Computed values

[r2SCAN+rVV10//rev-vdW-DF2] the reaction Hf(NH2)I3* → Hf(NH2)I2* + I* on Hf/N-terminated HfN(100) (remark: the same calculation in rev-vdW-DF2 missed its lab check): activation energy from the adsorbed reactant = 0.54 eV
[PBEsol ΔSCF on r2SCAN+rVV10 geometries] clean (0001) surface of hexagonal La2O3, Cl atom (in ClF; bonded to F, and to La of the surface) of reacted ClF3 (split into ClF (on La) and 2 × F (on La)), coverage 0.83 per nm² (remark: its lab check passed, but had no case like this; other products may be lower; a little less sure, as it converged slowly): Cl 2p3/2 core ionization energy (relative to the vacuum level of the surface with no adsorbate, calibrated using one experimental peak) = 205.15 eV
[PBE0-D3(BJ)/SMD//B3LYP-D4 with 12 explicit outer waters] the aqueous equilibrium [Ge(OH)6]²⁻ + C9H7NO ⇌ [Ge(C9H6NO)(OH)5]²⁻ + H2O, ligand, in any protonation state: 8-hydroxyquinolinate (remark: not checked against measurements, and ωB97M-V/SMD's mean absolute error on binding constants is 2.5 log units): decimal logarithm of the equilibrium constant K at 25 °C = 3.1
[r2SCAN] a-Ga2O3, O atom (bonded to 3 Ga; 2.63 Å from the defect) at an O vacancy (charge +2; the missing O was bonded to 3 Ga; nearest metals Ga at 2.1 Å, Ga at 2.1 Å, Ga at 2.2 Å, Ga at 3.1 Å and Ga at 3.1 Å) (remark: not checked against measurements; a learned potential made the glass; without the cell's charged background, about 0.2 eV higher per unit of positive charge; with the core hole its sign may differ): O 1s binding energy shift without final-state effects, relative to the O average in the defect-free film = 0.62 eV, initial-state O 1s core-level shift (CLS) from the same atom's binding energy in the pristine structure = 0.68 eV